Compound; Space group; System; Method; Remark; ²⁷Al isotropic hyperfine coupling constant [MHz]; Axial hyperfine coupling constant b of ²⁷Al with A∥ = a + 2b [MHz]
α-Al2O3; R-3c; interstitial H, charge 0, spin 1/2, about S6 symmetry, nucleus: Al with 6 O at 1.89 to 1.97 Å and 1 H at 1.93 Å, 1.93 Å from the atom with the most spin, mean of 2 alike; hybrid DFT (HSE06); "this charge is never the stable one; the isotropic part lacks core polarization"; -27.1; 2.91
aluminum nitride (AlN); -; N antisite on the Al site (NAl), charge +1, spin 1/2, about Cs symmetry, nucleus: Al with 4 N at 1.86 to 1.98 Å, 2.85 Å from the atom with the most spin, mean of 2 alike; DD-PBE0 on HSE06 geometries; the isotropic part lacks core polarization; 6.05; 1.52